Computed values

formula	space group	system	functional	result
TiNiCuAl	F-43m	at 4 GPa	PBEsol+DMFT	largest long-lived d-shell local moment in the paramagnetic state 0.099 μB; maximum instantaneous local moment of a d shell 1.634 μB; mass enhancement m*/m 1.187
Fe4GaZn	P-1	-	DFT (PBEsol)	net magnetic moment μ 1.46 μB/atom
NiCuAl₂	R3m	-	hybrid DFT (HSE06)	V/N 13.4 A^3/atom
TiCrRu₅Ir	Amm2	at 16 GPa	AM05	V/N 12.7 A^3/atom